First-principles data

1. Ca$_2$TiPt$_3$Si$_4$ (C222), substitutional palladium impurity at the platinum site (PdPt) (4-fold site), 1 in 9: r2SCAN electronic density of states near the Fermi level (within about 0.4 eV) 0.453 states/eV per atom
2. Y$_2$BiO$_2$ (I4/mmm), substitutional rhenium impurity at the yttrium site (ReY), 1 in 10: r2SCAN+D3(BJ)-ATM electronic density of states near the Fermi level (within about 0.4 eV) 0.194 states/eV per atom, spin polarization near E$_F$ -16.01 %, total magnetic moment per cell 1.054 Bohr magnetons, maximum site-projected spin moment 0.730 Bohr magnetons
3. Pt$_6$PdSn (P4/mmm): r2SCAN a 3.989 Å, c-axis length 7.896 Å
4. Pt$_3$Al (Pm$\bar{3}$m), substitutional silicon impurity at the aluminum site (SiAl), 1 in 8: PBEsol electronic density of states near the Fermi level (within about 0.4 eV) 0.550 states/eV per atom